Relaxed structures from a DFT study of S on C's site at the 90° Shockley partial in C (Fd-3m)

They can include metastable forms and reference structures, such as a clean host or a free molecule. Learned potentials proposed many of the starting structures, and made any amorphous part.

The defect in the dipole's cell (C575S, charge +2), relaxed in r2SCAN:
576
Lattice="12.3639 -12.4029 0.0097 13.8274 12.4029 -0.0127 0 0 10.0687" pbc="T T T"
C 12.932 -10.571 0.014
C 14.342 -10.036 0.016
C 14.281 -8.492 0.011
C 11.372 -7.988 0.01
C 15.704 -7.96 0.008
C 11.343 -6.435 0.008
C 15.69 -6.435 0.007
C 12.802 -5.923 0.008
C 12.82 -4.378 0.007
C 17.146 -4.41 0.006
C 14.285 -3.873 0.006
C 18.593 -3.927 0.018
C 5.4 -3.844 0.002
C 9.899 -3.838 0.004
C 18.627 -2.399 0.025
C 9.96 -2.285 0.007
C 14.352 -2.33 0.004
C 2.362 -1.815 0.015
C 11.478 -1.788 0.006
C 2.2 -0.248 0.032
C 11.628 -0.243 0.016
C 0.712 0.262 0.014
C 4.982 0.318 0.046
C 13.113 0.26 0.002
C 13.25 1.805 0.004
C 4.836 1.893 0.006
C 8.998 1.93 0.017
C 19.207 2.228 0.014
C 14.737 2.313 0
C 10.431 2.377 0.006
C 19.249 3.823 0.016
C 10.486 3.902 0.005
C 14.811 3.859 0.001
C 11.932 4.395 0.003
C 16.295 4.366 0.001
C 7.638 5.947 -0.002
C 11.955 5.926 0.002
C 16.315 5.923 0.001
C 9.08 6.436 0.011
C 13.4 6.439 0
C 17.785 6.446 0.002
C 9.075 7.946 0.024
C 13.384 7.98 -0.002
C 17.766 8.012 -0.002
C 10.502 8.46 -0.002
C 14.822 8.504 -0.002
C 14.759 10.051 -0.003
C 20.072 -1.937 0.114
C 8.776 0.448 0.173
C 20.389 -0.454 0.4
C 7.274 0.459 0.842
C 21.904 -0.441 1.086
C 6.947 1.945 1.139
C 7.662 -3.809 1.234
C 7.675 -2.229 1.203
C 9.264 -1.738 1.249
C 18.065 -0.343 1.231
C 15.288 0.239 1.24
C 24.749 0.236 1.246
C 8.328 2.476 1.248
C 5.483 4.459 1.23
C 10.768 -10.596 1.269
C 12.188 -10.052 1.272
C 12.113 -8.504 1.27
C 16.427 -8.469 1.261
C 9.173 -8 1.269
C 13.549 -7.98 1.269
C 9.137 -6.427 1.265
C 13.527 -6.439 1.267
C 17.842 -6.439 1.254
C 19.285 -5.956 1.265
C 6.173 -5.928 1.269
C 10.61 -5.917 1.268
C 14.972 -5.925 1.265
C 19.291 -4.457 1.276
C 10.621 -4.359 1.266
C 14.991 -4.392 1.265
C 6.168 -4.34 1.259
C 20.721 -3.968 1.313
C 12.105 -3.858 1.267
C 16.442 -3.897 1.264
C 16.497 -2.362 1.261
C 3.131 -2.32 1.275
C 12.171 -2.312 1.267
C 17.945 -1.892 1.268
C 22.117 -1.945 1.261
C 4.59 -1.76 1.282
C 13.66 -1.808 1.262
C 13.794 -0.264 1.255
C 4.438 -0.198 1.343
C 9.516 -0.188 1.311
C 2.895 0.292 1.304
C 10.973 0.283 1.283
C 19.681 1.63 1.343
C 11.101 1.832 1.269
C 15.435 1.783 1.254
C 2.717 1.855 1.268
S 21.513 2.177 1.26
C 12.564 2.329 1.265
C 16.956 2.277 1.254
C 4.104 2.404 1.259
C 17.02 3.837 1.259
C 12.634 3.871 1.262
C 8.347 3.961 1.258
C 21.489 3.964 1.258
C 18.515 4.345 1.274
C 9.785 4.426 1.262
C 14.1 4.379 1.26
C 9.8 5.936 1.267
C 14.124 5.924 1.259
C 18.527 5.93 1.264
C 11.237 6.439 1.262
C 15.584 6.442 1.259
C 11.225 7.965 1.261
C 15.566 7.994 1.258
C 12.65 8.489 1.257
C 17.02 8.529 1.258
C 12.595 10.028 1.251
C 14.006 10.563 1.254
C 13.862 12.133 1.254
C 20.717 -2.471 1.351
C 19.507 0.124 1.471
C 7.371 -0.157 2.316
C 6.207 2.471 2.435
C 12.935 -10.57 2.532
C 14.343 -10.034 2.534
C 9.916 -8.519 2.535
C 14.281 -8.494 2.528
C 11.37 -7.99 2.528
C 15.703 -7.968 2.524
C 6.913 -6.441 2.534
C 11.343 -6.437 2.527
C 15.688 -6.442 2.523
C 8.394 -5.913 2.524
C 12.802 -5.924 2.526
C 17.124 -5.939 2.518
C 12.82 -4.379 2.525
C 17.136 -4.429 2.523
C 8.397 -4.332 2.512
C 18.575 -3.965 2.528
C 14.285 -3.874 2.523
C 5.431 -3.814 2.524
C 9.893 -3.832 2.526
C 18.59 -2.482 2.538
C 22.827 -2.408 2.528
C 9.944 -2.274 2.53
C 14.35 -2.332 2.521
C 5.391 -2.217 2.515
C 2.354 -1.817 2.528
C 11.471 -1.784 2.531
C 15.813 -1.838 2.517
C 7.021 -1.696 2.451
C 15.933 -0.29 2.504
C 24.057 -0.307 2.487
C 2.193 -0.247 2.538
C 11.622 -0.242 2.546
C 17.387 0.179 2.479
C 22.528 0.164 2.469
C 0.717 0.262 2.522
C 13.117 0.261 2.53
C 17.615 1.73 2.543
C 13.253 1.806 2.523
C 4.811 1.943 2.525
C 8.966 1.879 2.516
C 14.741 2.312 2.519
C 23.846 2.326 2.527
C 10.416 2.354 2.524
C 10.477 3.892 2.521
C 14.813 3.859 2.518
C 6.203 3.967 2.472
C 11.929 4.389 2.52
C 16.298 4.366 2.519
C 20.741 4.377 2.545
C 7.633 4.455 2.509
C 11.952 5.923 2.519
C 16.318 5.926 2.517
C 7.639 5.954 2.52
C 9.082 6.437 2.53
C 13.398 6.437 2.518
C 17.792 6.453 2.52
C 9.078 7.942 2.545
C 13.383 7.978 2.516
C 17.777 8.029 2.515
C 10.5 8.465 2.523
C 14.82 8.503 2.515
C 14.756 10.048 2.513
C 11.857 10.537 2.508
C 19.972 -1.95 2.647
C 8.823 0.319 2.553
C 22.433 1.717 2.625
C 19.203 2.233 2.606
C 19.245 3.821 2.551
C 5.031 0.446 2.697
C 19.635 -0.467 2.947
C 6.522 0.454 3.376
C 18.135 -0.454 3.616
C 6.851 1.934 3.67
C 10.766 -10.593 3.796
C 12.187 -10.053 3.792
C 12.112 -8.505 3.789
C 16.425 -8.464 3.788
C 9.163 -8.003 3.792
C 13.548 -7.981 3.787
C 9.139 -6.436 3.783
C 13.526 -6.44 3.785
C 17.844 -6.439 3.774
C 19.285 -5.95 3.787
C 6.173 -5.93 3.791
C 10.609 -5.918 3.784
C 14.97 -5.928 3.783
C 10.622 -4.362 3.783
C 14.988 -4.397 3.782
C 19.291 -4.448 3.796
C 6.168 -4.344 3.781
C 20.725 -3.96 3.819
C 12.106 -3.859 3.783
C 16.435 -3.905 3.781
C 7.658 -3.81 3.771
C 16.486 -2.382 3.78
C 3.121 -2.33 3.781
C 12.175 -2.314 3.784
C 7.667 -2.226 3.752
C 17.919 -1.936 3.769
C 22.092 -1.904 3.782
C 4.558 -1.761 3.779
C 13.663 -1.808 3.781
C 9.225 -1.738 3.809
C 13.798 -0.263 3.783
C 21.948 -0.335 3.751
C 4.289 -0.191 3.84
C 15.282 0.24 3.771
C 24.747 0.24 3.759
C 2.844 0.286 3.806
C 10.924 0.29 3.818
C 11.092 1.832 3.788
C 15.43 1.786 3.781
C 2.712 1.859 3.786
C 12.562 2.327 3.781
C 16.944 2.287 3.785
C 21.585 2.296 3.831
C 4.103 2.42 3.786
C 8.292 2.395 3.758
C 17.017 3.842 3.781
C 8.329 3.924 3.767
C 12.634 3.871 3.779
C 21.529 3.857 3.79
C 9.775 4.408 3.778
C 14.1 4.378 3.777
C 18.515 4.352 3.796
C 5.486 4.455 3.752
C 9.794 5.927 3.783
C 14.124 5.923 3.776
C 18.527 5.931 3.782
C 11.235 6.432 3.777
C 15.583 6.439 3.776
C 11.225 7.958 3.777
C 15.564 7.991 3.773
C 12.65 8.488 3.773
C 17.015 8.524 3.773
C 12.596 10.031 3.77
C 14.009 10.564 3.77
C 13.867 12.134 3.762
C 20.714 -2.456 3.853
C 9.37 -0.193 3.857
C 20.125 1.713 3.867
C 20.494 0.17 3.988
C 6.43 -0.176 4.83
C 9.916 -8.521 5.05
C 14.281 -8.492 5.047
C 11.367 -7.99 5.047
C 15.704 -7.96 5.043
C 6.919 -6.457 5.047
C 11.342 -6.437 5.044
C 15.69 -6.434 5.042
C 8.394 -5.923 5.039
C 12.801 -5.923 5.043
C 17.13 -5.929 5.036
C 12.82 -4.378 5.042
C 17.146 -4.41 5.041
C 8.401 -4.345 5.028
C 14.286 -3.872 5.041
C 5.4 -3.845 5.039
C 9.898 -3.84 5.04
C 22.827 -2.426 5.035
C 5.343 -2.289 5.028
C 9.96 -2.286 5.042
C 14.353 -2.33 5.039
C 2.362 -1.815 5.05
C 11.478 -1.789 5.041
C 15.825 -1.835 5.032
C 6.797 -1.722 4.962
C 15.989 -0.293 5.003
C 24.091 -0.293 5.016
C 17.544 0.19 4.964
C 22.643 0.184 4.986
C 13.113 0.26 5.038
C 17.688 1.736 5.012
C 13.25 1.805 5.04
C 4.836 1.893 5.041
C 14.738 2.313 5.037
C 23.816 2.331 5.044
C 10.43 2.377 5.04
C 6.209 2.451 4.967
C 10.485 3.902 5.039
C 14.813 3.859 5.037
C 6.199 3.956 5.001
C 7.632 4.444 5.023
C 11.932 4.395 5.037
C 16.297 4.365 5.038
C 20.753 4.356 5.044
C 7.638 5.947 5.032
C 11.955 5.926 5.037
C 16.316 5.922 5.036
C 9.08 6.436 5.045
C 13.4 6.439 5.035
C 17.786 6.445 5.038
C 13.384 7.98 5.033
C 17.767 8.011 5.033
C 10.502 8.459 5.032
C 14.822 8.504 5.032
C 14.759 10.051 5.032
C 11.857 10.538 5.024
C 12.932 -10.57 5.052
C 14.342 -10.036 5.052
C 18.593 -3.927 5.053
C 18.629 -2.399 5.062
C 20.072 -1.938 5.149
C 2.2 -0.248 5.067
C 11.628 -0.244 5.051
C 0.713 0.263 5.051
C 4.982 0.318 5.08
C 22.375 1.758 5.06
C 8.998 1.93 5.052
C 19.25 2.229 5.072
C 19.263 3.815 5.05
C 9.076 7.944 5.058
C 8.776 0.448 5.208
C 20.402 -0.459 5.445
C 7.274 0.459 5.877
C 21.897 -0.453 6.123
C 7.675 -2.23 6.237
C 6.947 1.945 6.173
C 10.757 -10.589 6.303
C 12.183 -10.051 6.306
C 12.112 -8.504 6.304
C 16.427 -8.469 6.295
C 9.15 -8.023 6.304
C 13.548 -7.98 6.304
C 9.13 -6.446 6.299
C 13.527 -6.438 6.301
C 17.842 -6.439 6.289
C 19.285 -5.957 6.299
C 6.177 -5.935 6.304
C 10.605 -5.923 6.302
C 14.973 -5.924 6.3
C 19.291 -4.458 6.311
C 10.619 -4.363 6.301
C 14.992 -4.39 6.299
C 6.169 -4.343 6.293
C 20.721 -3.97 6.347
C 12.104 -3.859 6.301
C 16.444 -3.894 6.298
C 7.662 -3.811 6.268
C 16.503 -2.357 6.295
C 3.131 -2.321 6.309
C 12.171 -2.313 6.302
C 17.953 -1.883 6.303
C 22.117 -1.949 6.294
C 4.59 -1.759 6.317
C 13.661 -1.808 6.297
C 9.264 -1.738 6.283
C 13.796 -0.264 6.29
C 18.094 -0.322 6.266
C 9.516 -0.188 6.346
C 15.293 0.24 6.274
C 24.745 0.242 6.281
C 2.896 0.292 6.338
C 10.973 0.283 6.317
C 11.1 1.832 6.303
C 15.443 1.783 6.288
C 2.718 1.855 6.303
C 21.535 2.221 6.303
C 12.563 2.329 6.299
C 16.972 2.276 6.289
C 4.104 2.404 6.293
C 8.327 2.476 6.282
C 17.027 3.835 6.294
C 21.494 3.821 6.295
C 12.634 3.871 6.296
C 8.347 3.961 6.292
C 18.524 4.34 6.308
C 9.785 4.426 6.297
C 14.1 4.379 6.295
C 5.483 4.459 6.265
C 9.8 5.936 6.302
C 14.124 5.924 6.294
C 18.531 5.926 6.298
C 11.237 6.439 6.296
C 15.584 6.441 6.293
C 11.225 7.964 6.295
C 15.566 7.994 6.292
C 12.649 8.49 6.291
C 17.02 8.528 6.292
C 12.593 10.03 6.285
C 14.004 10.565 6.288
C 13.859 12.135 6.288
C 20.718 -2.475 6.384
C 4.439 -0.198 6.377
C 19.898 1.694 6.369
C 19.549 0.155 6.501
C 7.371 -0.157 7.35
C 8.396 -4.335 7.545
C 5.391 -2.217 7.548
C 7.021 -1.696 7.484
C 15.941 -0.286 7.536
C 24.042 -0.299 7.513
C 17.4 0.186 7.507
C 22.491 0.19 7.468
C 22.342 1.756 7.517
C 23.807 2.321 7.538
C 6.207 2.471 7.469
C 6.203 3.967 7.506
C 7.633 4.455 7.543
C 13.382 7.978 7.549
C 17.778 8.028 7.548
C 14.819 8.503 7.549
C 14.755 10.048 7.546
C 11.852 10.541 7.54
C 12.936 -10.569 7.562
C 14.344 -10.034 7.567
C 9.911 -8.526 7.557
C 14.281 -8.493 7.562
C 11.365 -7.993 7.56
C 15.704 -7.967 7.558
C 6.918 -6.458 7.56
C 11.341 -6.44 7.559
C 15.688 -6.442 7.557
C 8.392 -5.92 7.553
C 12.801 -5.924 7.559
C 17.125 -5.939 7.552
C 12.82 -4.379 7.558
C 17.137 -4.428 7.557
C 18.576 -3.964 7.561
C 14.285 -3.873 7.557
C 5.432 -3.814 7.556
C 9.892 -3.833 7.559
C 18.593 -2.479 7.57
C 22.827 -2.411 7.558
C 9.944 -2.275 7.564
C 14.352 -2.331 7.554
C 2.354 -1.817 7.562
C 11.471 -1.785 7.565
C 15.816 -1.835 7.55
C 2.194 -0.247 7.571
C 11.622 -0.242 7.58
C 0.718 0.263 7.553
C 8.823 0.319 7.587
C 13.118 0.261 7.563
C 17.649 1.736 7.569
C 13.253 1.806 7.556
C 4.811 1.943 7.559
C 8.966 1.879 7.551
C 19.242 2.233 7.612
C 14.743 2.312 7.55
C 10.415 2.354 7.558
C 19.259 3.815 7.585
C 10.477 3.892 7.555
C 14.815 3.859 7.551
C 11.929 4.389 7.555
C 16.3 4.365 7.551
C 20.753 4.352 7.555
C 11.952 5.923 7.554
C 16.319 5.926 7.551
C 7.639 5.954 7.554
C 9.082 6.436 7.565
C 13.398 6.437 7.552
C 17.793 6.451 7.552
C 9.078 7.941 7.579
C 10.5 8.464 7.558
C 19.975 -1.949 7.68
C 5.031 0.446 7.731
C 19.646 -0.464 7.973
C 6.522 0.454 8.41
C 18.139 -0.452 8.644
C 6.851 1.934 8.705
C 10.768 -10.595 8.801
C 12.188 -10.053 8.816
C 12.112 -8.505 8.818
C 16.425 -8.464 8.822
C 9.164 -8.003 8.815
C 13.548 -7.981 8.82
C 9.139 -6.436 8.813
C 13.526 -6.44 8.818
C 17.844 -6.439 8.808
C 6.173 -5.929 8.814
C 10.609 -5.918 8.816
C 14.97 -5.928 8.816
C 19.285 -5.95 8.822
C 10.622 -4.362 8.816
C 14.989 -4.397 8.816
C 19.291 -4.448 8.83
C 6.168 -4.343 8.811
C 12.106 -3.858 8.817
C 16.435 -3.905 8.814
C 7.658 -3.81 8.802
C 16.487 -2.381 8.812
C 3.121 -2.33 8.814
C 12.175 -2.314 8.818
C 7.667 -2.226 8.785
C 17.921 -1.934 8.801
C 22.091 -1.904 8.809
C 4.558 -1.761 8.812
C 13.664 -1.808 8.814
C 9.225 -1.738 8.843
C 13.799 -0.263 8.815
C 21.945 -0.336 8.761
C 15.283 0.241 8.801
C 24.747 0.239 8.78
C 2.845 0.286 8.84
C 11.092 1.832 8.822
C 15.431 1.786 8.81
C 2.712 1.858 8.82
C 12.562 2.327 8.814
C 16.945 2.286 8.805
C 21.586 2.294 8.786
C 4.104 2.42 8.82
C 8.292 2.395 8.793
C 17.017 3.842 8.812
C 8.329 3.924 8.801
C 12.634 3.871 8.813
C 21.53 3.858 8.806
C 9.775 4.408 8.813
C 14.1 4.378 8.811
C 18.515 4.352 8.822
C 5.486 4.455 8.786
C 9.794 5.927 8.818
C 14.124 5.923 8.81
C 18.527 5.931 8.814
C 11.235 6.432 8.812
C 15.583 6.439 8.809
C 11.225 7.958 8.81
C 15.564 7.991 8.807
C 12.65 8.488 8.806
C 17.015 8.524 8.806
C 12.596 10.03 8.8
C 14.009 10.564 8.803
C 13.867 12.133 8.791
C 20.725 -3.96 8.853
C 20.715 -2.456 8.885
C 4.289 -0.191 8.874
C 9.37 -0.193 8.891
C 10.924 0.29 8.851
C 20.122 1.715 8.885
C 20.493 0.172 9.018
C 6.429 -0.176 9.864
C 22.472 1.71 9.945
C 6.797 -1.722 9.996
C 15.983 -0.295 10.035
C 24.105 -0.303 10.041
C 17.533 0.184 9.993
C 22.665 0.156 9.986
C 17.658 1.733 10.036
C 6.209 2.451 10.001
C 6.199 3.956 10.035
C 9.921 -8.516 10.072
C 6.914 -6.438 10.072
C 8.396 -5.916 10.068
C 17.13 -5.929 10.07
C 8.402 -4.341 10.06
C 22.827 -2.422 10.067
C 5.343 -2.289 10.062
C 15.822 -1.837 10.065
C 23.857 2.333 10.055
C 7.632 4.444 10.057
C 20.741 4.383 10.052
C 11.861 10.533 10.056
